Simulation summary

crystal, space group, system, theory, remark, ΔH_f [eV/atom], experiment
Ge5C3, P-43m, -, PBE, -, 0.60, -
wurtzite silicon carbide, -, -, PET-OMAD-S (machine-learned potential), -, -0.27, SiC (phase not stated): formation enthalpy = -15 kcal/mol (298 K)
MgZnCdO3, Cm, -, SevenNet-l3i5 (machine-learned potential), -, -1.66, -
Nb2O5, Cmmm, -, r2SCAN, -, -2.86, "Nb2O5 (phase not stated): formation enthalpy = -455.2 kcal/mol (298 K, combustion calorimetry)"
Sn4Cu, Ccce, -, PBEsol, doubtful: it includes the strain energy of another functional's geometry, 0.02, -
In2PdNiZr4Zn2, Amm2, -, WC, doubtful: it includes the strain energy of another functional's geometry, -0.47, -
BiLiI4, Imma, -, SCAN, doubtful: it includes the strain energy of another functional's geometry, -0.90, -
ordered Sn0.5Ge0.5BiSbS4, R3m, -, PBE, doubtful: it includes the strain energy of another functional's geometry, -0.28, -
MnCoKAs2, I-4m2, -, PET-OMat-S (machine-learned potential), -, -0.38, -
PtAsBr, P3m1, "two-dimensional structure, thickness 1 layer", PBE+D3(BJ), -, -0.22, -
In6Ga2BAl3Sb12, P1, -, MACE-MPA-0 (machine-learned potential), -, -0.04, -
VMnCS, P3m1, -, PBE, doubtful: it includes the strain energy of another functional's geometry, -0.26, -